Simulation summary

crystal	symmetry	functional	remark	energy of formation [eV per atom]
Ag3NbSe3Te	R3m, #160	DFT (PBEsol)	-	-0.34
Mo4Cr3WMn4Ga4	P-43m, #215	TM	doubtful: it includes the strain energy of another functional's geometry	0.00
ScHf3C2Te2	P3m1, #156	HSE06 hybrid DFT	doubtful: it includes the strain energy of another functional's geometry	-1.00
Cd5Mg3S7Te	Cm, #8	MACE-MPA-0 (machine-learned potential)	-	-0.88
Y2Zn2Cd	P4/mbm, #127	vdW-DF-cx	doubtful: it includes the strain energy of another functional's geometry	-0.44
LuTaO4	I41/a	r2SCAN meta-GGA	-	-3.54
InSnSb	I4mm	PET-OMat-S (machine-learned potential)	-	0.06
Ni3InSn2	P6/mmm	DFT (PBEsol)	-	-0.31
Fe2Au5Si	Pbam	DFT (PBEsol)	not the ground state	0.17
Y8InSb3Te4	R-3m, #166	r2SCAN meta-GGA	-	-1.42
Cu4MgHgSn2Se4Te4	Amm2, #38	DFT (PBEsol)	-	-0.27
Na2SnTe3	Cmc2_1, #36	DFT (PBEsol)	-	-0.47
SnSi7	R-3m, #166	r2SCAN meta-GGA	-	0.09
Ba2SBr2	R-3m, #166	rev-vdW-DF2	-	-2.35
Sn2TeO5	P-42_1c, #114	MS-B86bl	doubtful: it includes the strain energy of another functional's geometry	-0.90
Y2TiAu6	P6/mmm	DFT (PBEsol)	-	-0.55
Pt2Mo-type VNi2	Immm, #71	AM05	-	-0.27
Al6MoO12	R-3, #148	BLYP	doubtful: it includes the strain energy of another functional's geometry	-2.83
LiSmS2	R-3m, #166	MACE-MPA-0 (machine-learned potential)	-	-1.81
tungsten digermanide (WGe2)	I4/mmm, #139	PET-OMat-S (machine-learned potential)	-	0.07
MgCd4S3Se2	R3m, #160	HSE06 hybrid DFT	-	-0.92
MnCo	Pm-3m	SevenNet-0 (machine-learned potential)	-	0.00
LiAgAl2Sn2Se8	Imm2, #44	r2SCAN meta-GGA	-	-0.72
AgZn2GaSe4	I-42m	PBEsol+D3(BJ)	doubtful: it includes the strain energy of another functional's geometry	-0.45